1. La₆In₂CO(111) slab (space group Fm3̄m), terminated by La₃In over C: r²SCAN workfunction 3.03 eV
2. Y₂ScIrGa₃Ge₂(001) slab (space group Amm2), terminated by Ir over 2 Ga: r²SCAN workfunction 4.24 eV
3. BaMnSb₂(001) slab (space group I4/mmm), terminated by half a plane of Sb over Ba: r2SCAN+rVV10 workfunction 4.69 eV
4. LaAu₃In₄(112) slab (space group P4/mmm), terminated by Au over 2 In: r²SCAN workfunction 4.09 eV
5. TaRuRhZn(111) slab (space group F4̄3m), terminated by Zn over Ru: r²SCAN workfunction 4.57 eV
6. Si7C (space group P-43m), (110) surface, ending in Si over 2 Si: r²SCAN workfunction 4.90 eV
7. YCo2Al10 (space group Cmcm), (001) surface, ending in half a plane of Al over Al and Co2Al2: r²SCAN workfunction 4.34 eV
8. HfZr₂IrAu₂Al₃(011) slab (space group Amm2), terminated by Hf over Au: r²SCAN workfunction 3.68 eV
9. ZrOsAs(112̄1) slab (space group P6̄2m), terminated by OsAs over Zr: r²SCAN workfunction 4.42 eV
10. Ba₄Nb₁₄O₂₃(110) slab (space group Cmmm), terminated by O over NbO and NbO: r²SCAN workfunction 3.67 eV
11. LaCoAl4 (space group Pmma), (101) surface, ending in La over Al: r²SCAN workfunction 3.02 eV
12. Y₄C₅(010) slab (space group Pbam), terminated by half a plane of Y over C: r²SCAN workfunction 2.85 eV
13. Be(101̄1) slab (space group P6₃/mmc), terminated by Be over Be: r²SCAN workfunction 5.08 eV [observed: Be (P63/mmc): work function 5.08 eV]
14. PtIn2 (space group Fm-3m), (100) surface, ending in half a plane of In over Pt: r²SCAN workfunction 3.92 eV
15. YMgAg (space group P-62m), (10-10) surface, ending in YMgAg over Mg: r²SCAN workfunction 3.40 eV
16. Heusler Pd₂HfSn(110) slab (space group Fm3̄m), terminated by Pd₂HfSn over Pd₂HfSn: r²SCAN workfunction 4.31 eV